DFT results

According to r2SCAN molecular dynamics, the recoil ejection of F from the surface of fluorinated bixbyite In2O3(111), with 3.4 bridging F per nm² (kick along the outward normal to the F atom, which has 3 F-In bonds to the surface and lies 0.32 Å below the highest atom, 1.78 nm² cell at 0 K) (remark: not checked against measurements) has an estimated outward kinetic energy of the ejected F atom after a recoil of 6.236 eV of 0.28 eV and an estimated outward kinetic energy of the ejected F atom after a recoil of 8.371 eV of 2.42 eV.
According to r2SCAN molecular dynamics, the recoil ejection of F from the surface of fluorinated monoclinic HfO2(001), with 7.6 bridging F per nm², then modified (added HF: 0.9 per nm²) (kick along the outward normal to the F atom, which has 1 F-Hf bond to the surface and is outermost, 1.06 nm² cell at 0 K) (remark: not checked against measurements; the fragment may still share charge with the slab where its flight was stopped) has an estimated outward kinetic energy of the ejected F atom after a recoil of 8.155 eV of 0.13 eV.